DFT results

We ran r²SCAN with HSE06 band edges on the Co_Al defect in monoclinic Al₇BN₈ (Cm, No. 8) (ordered alloy, 4-fold N-coordinated 4b site, mean host bond length 1.90 Å, optimal growth conditions for incorporation on this site, μ(Co) = 0 eV and μ(Al) = -2.23 eV with respect to the elements) (remark: the host itself is unstable; the chemical potentials are unsure; an unsure finite-size correction; not checked against measurements) and found that its energy of formation for net charge +3 with the electron chemical potential at the VBM is -0.61 eV, its energy of formation for net charge -3 with the electron chemical potential at the VBM is 14.36 eV and its energy of formation for net charge -4 with the electron chemical potential at the VBM is 20.20 eV.
When the Zr_Bi defect in rhombohedral bismuth(III) telluride (at the chemical-potential limit giving the lowest formation energy, Δμ(Zr) = -2.29 eV, Δμ(Bi) = 0 eV (elemental references)) is calculated with r²SCAN+rVV10 with HSE06 band edges + a hydrogenic model with r²SCAN's band mass (remark: not checked against measurements), the energy of formation for net charge 0 with the electron chemical potential at the VBM is 0.74 eV.
When the Ge_S defect in galena (lead sulphide) (at the chemical-potential limit giving the lowest formation energy, Δμ(Ge) = 0 eV, Δμ(S) = -1.34 eV (elemental references)) is calculated with r²SCAN+rVV10 with HSE06 band edges (remark: a lower state may be missing; not checked against measurements), the energy of formation for net charge -1 with the electron chemical potential at the VBM is 2.16 eV, the energy of formation for net charge -2 with the electron chemical potential at the VBM is 2.36 eV and the midgap formation energy is 1.56 eV.
We ran r²SCAN with HSE06 band edges on W on Be's site in wurtzite BeO (P63mc) (in the growth that favours it most, with chemical potentials relative to the elements of 0 eV for W and -2.8 eV for Be) (remark: not checked against measurements) and found that its energy of formation for net charge +1 with the electron chemical potential at the VBM is 2.91 eV, its energy of formation for net charge 0 with the electron chemical potential at the VBM is 8.69 eV, its energy of formation for net charge -1 with the electron chemical potential at the VBM is 15.83 eV, its energy of formation for net charge -2 with the electron chemical potential at the VBM is 23.70 eV and its midgap formation energy is 7.69 eV.
We ran r²SCAN with HSE06 band edges on Mn on Hf's site in HfZrO4 (P-1) (an ordered alloy, in the growth that favours it most, with chemical potentials relative to the elements of -4 eV for Mn and -9.21 eV for Hf) (remark: not converged with the cell's size; not checked against measurements) and found that its energy of formation for net charge +2 with the electron chemical potential at the VBM is 0.23 eV.
When the P_Se defect in triclinic ordered GeSe₀.₂₅S₀.₇₅ (P1̄, No. 2) (ordered alloy, at the chemical-potential limit that minimizes the defect formation energy, μ_P = -0.09 eV and μ_Se = -0.48 eV referenced to the elements) is calculated with r²SCAN+rVV10 with HSE06 band edges (remark: not checked against measurements), the energy of formation for net charge +1 with the electron chemical potential at the VBM is 1.22 eV, the energy of formation for net charge 0 with the electron chemical potential at the VBM is 1.17 eV, the energy of formation for net charge -1 with the electron chemical potential at the VBM is 1.21 eV and the midgap formation energy is 0.40 eV.
We ran r²SCAN with HSE06 band edges on the Ir_Zn defect in tetragonal Zn₂SnO₄ (dizinc stannate) (P4₁22, No. 91) (Wyckoff 4a site with 6 O neighbours, mean distance 2.13 Å, under the most favourable growth conditions, Δμ_Ir = 0 eV and Δμ_Zn = -1.86 eV relative to the elemental phases) (remark: not checked against measurements) and found that its energy of formation for net charge +2 with the electron chemical potential at the VBM is -3.18 eV, its energy of formation for net charge +1 with the electron chemical potential at the VBM is -1.68 eV and its midgap formation energy is -0.05 eV.
We ran r²SCAN+rVV10 with HSE06 band edges on Ru on Zn's site in MgZnSe2 (P-4m2) (an ordered alloy, in the growth that favours it most, with chemical potentials relative to the elements of 0 eV for Ru and -0.83 eV for Zn) (remark: not checked against measurements) and found that its energy of formation for net charge +2 with the electron chemical potential at the VBM is 0.85 eV, its energy of formation for net charge +1 with the electron chemical potential at the VBM is 1.44 eV, its energy of formation for net charge 0 with the electron chemical potential at the VBM is 2.54 eV, its energy of formation for net charge -1 with the electron chemical potential at the VBM is 4.84 eV and its midgap formation energy is 2.54 eV.
When Er on La's site in rhombohedral LaAlO3 (R-3c) (with chemical potentials relative to the elements of 0 eV for Er and 0 eV for La) is calculated with r²SCAN with HSE06 band edges (remark: the guest's 4f shell is frozen; not checked against measurements), the energy of formation for net charge 0 with the electron chemical potential at the VBM is 0.50 eV and the midgap formation energy is 0.50 eV.
We ran r²SCAN with HSE06 band edges on the Pdᵢ defect in α-tellurium(IV) oxide (P4₁2₁2, No. 92) (under the most favourable growth conditions for the dopant, Δμ_Pd = -0.07 eV relative to the elemental phase) (remark: a lower state may be missing; not checked against measurements) and found that its energy of formation for net charge +2 with the electron chemical potential at the VBM is -1.54 eV, its energy of formation for net charge +1 with the electron chemical potential at the VBM is 0.38 eV, its energy of formation for net charge 0 with the electron chemical potential at the VBM is 2.55 eV and its midgap formation energy is 2.47 eV.
We ran r²SCAN with HSE06 band edges on Au on La's site in hexagonal La2O3 (P-3m1) (in the growth that favours it most, with chemical potentials relative to the elements of 0 eV for Au and -7.53 eV for La) (remark: not checked against measurements) and found that its energy of formation for net charge +4 with the electron chemical potential at the VBM is -1.76 eV, its energy of formation for net charge +3 with the electron chemical potential at the VBM is -1.32 eV, its energy of formation for net charge +2 with the electron chemical potential at the VBM is -0.59 eV, its energy of formation for net charge 0 with the electron chemical potential at the VBM is 1.74 eV, its energy of formation for net charge -1 with the electron chemical potential at the VBM is 4.47 eV and its energy of formation for net charge -2 with the electron chemical potential at the VBM is 6.28 eV.